With r2SCAN with HSE06 band edges, we obtain for Ce at the Al position (CeAl) in ordered Ga₀.₁₂₅Al₀.₈₇₅N [No. 8] (an ordered alloy, on the 4b site with 4 N neighbours at a mean 1.89 Å) (remark: less sure for a partly filled d or f shell; a charge may not be stable; the host's gap may be too narrow; not checked against measurements) a (0/-) CTL above the VBM of 5.21 eV and a (0/-) CTL below the CBM of 0.02 eV. Calculations on the reaction InCH3(g) → InCH3* (adsorption of a growth species) on clean GaAs(111)A-2×2 (1.66 nm² cell) with HSE06-D3(BJ)//r2SCAN+rVV10 (remark: not checked against measurements) yield an adsorption energy E_ads (negative if bound) of -1.11 eV. With B2GP-PLYP-D3(BJ)//ωB97X-D3(BJ), we obtain for the gas-phase ion-pair formation e⁻ + MnCp(CO)(CNMe) → Mn(CO)(CNMe)⁺ + Cp⁻ + e⁻ (CNMe: methyl isocyanide) (remark: not checked against measurements; a ground state's spin is unsure; spin-contaminated) a thermodynamic threshold (T = 0 K) of 7.01 eV. With r2SCAN on HSE06 geometries, we obtain for Ru on In's site in bixbyite In2O3 [Ia-3] (charge +1, spin 1, on the In site with 6 O at a mean 2.18 Å, about Ci symmetry, nucleus: In with 6 O at 2.11 to 2.22 Å, 3.83 Å from the atom with the most spin, mean of 2 alike) (remark: the isotropic part lacks core polarization) an isotropic hyperfine coupling constant a_iso for ¹¹⁵In of 17.6 MHz and a ¹¹⁵In dipolar hyperfine coupling T (A∥ = A_iso + 2T) of 1.30 MHz. Calculations on Ca on Ga's site next to a vacancy of O in β-Ga2O3 [C2/m] (on the O site with 3 Ga neighbours at a mean 1.91 Å and the Ga site with 6 O neighbours at a mean 2.00 Å, net spin 0 μB at charge +1 and 1 μB at charge 0) with HSE (remark: one charge is never the lowest (negative U); such energies were too low in their lab check) yield a vertical optical transition energy for electron ionization at q = 0 of 2.76 eV. Calculations on the reaction Rh(CH2CHCH2)3* → Rh(CH2CHCH2)2(CH2CHCH)* + H* on Rh(111) precovered with 3.8 NH per nm² (1.57 nm² cell) with RPBE//rev-vdW-DF2 (remark: the reactant is unbound in this method, so this means little) yield an activation energy from the adsorbed reactant of 0.45 eV. Calculations on interstitial H in amorphous In-Zn oxide (In:Zn = 5:1) (charge -1, as a hydroxyl whose O is bonded to Zn at 2.09 Å, In at 2.19 Å, In at 2.28 Å, with the next O 1.62 Å from H) with r²SCAN (remark: a learned potential made the glass; this method's wavenumbers just missed their lab check) yield an O-H stretching vibration wavenumber without anharmonic correction of 2731 cm^-1, a d_O-H of 1.016 Å and a Bader charge of the hydrogen atom of 0.63 e. With r2SCAN+rVV10, we obtain for a C atom (bonded to 2 O and C) of intact adsorbed acetic acid on OH-terminated m-HfO₂(001) (7.6 bridging OH nm⁻²) (coverage 0.95 per nm²) (remark: at best metastable, as a reacted form is lower) a distance from C to its nearest bonded O neighbour of 1.24 Å, a longest C–O bond length of 1.30 Å, a C–C bond length of 1.49 Å and a vertical position with respect to the top non-H surface atom prior to adsorption of 2.0 Å.